Formula & Space group & System & Theory & Result \\
\hline
CsPaO$_3$ (cesium protactinium oxide) & #12 & - & HSE & theoretical direct gap E$_g$^dir 4.99 eV \\
YAl & Pm-3m & (110) surface & r²SCAN+rVV10 & surface energy per unit area 1.28 J/m² \\
cadmium pyrophosphate & #12 & - & PBE0 & net magnetization 0.00 μ_B/atom \\
ScNi$_4$As$_2$ (scandium nickel arsenide) & #136 & - & r²SCAN & net magnetization 0.00 μ_B/atom \\
KRaAs (potassium radium arsenide) & #216 & - & HSE & theoretical bandgap energy 1.10 eV \\
AcPtP (actinium platinum phosphide) & #187 & - & r²SCAN & net magnetization 0.00 μ_B/atom \\
Y-Ir-Ga compound YIrGa & #62 & - & r²SCAN & formation energy from the elements -0.94 eV atom⁻¹ \\
dehydrated K-natrolite (Al$_2$K$_2$Si$_3$O$_{10}$) & - & - & r²SCAN & net magnetization 0.00 μ_B/atom \\